Calculated properties

compound & system & theory & remark & quadrupole coupling C_Q of ¹⁷O [MHz] \\
\hline
low-density amorphous structure of InGaZnO$_4$ at 4.75 grams per cubic centimetre & O atom (bonded to 1 In, 1 Ga and 1 Zn; 3.00 Å from the defect) at an O vacancy holding two H (charge +2; as one H on metal and a hydroxyl; the missing O was bonded to 1 In and 3 Zn; nearest metals Zn at 1.9 Å, In at 1.9 Å, Zn at 2.0 Å, Zn at 3.1 Å and Zn at 3.2 Å) & LAK on r²SCAN geometries & such values missed their lab check; a learned potential made the glass & 4.12 \\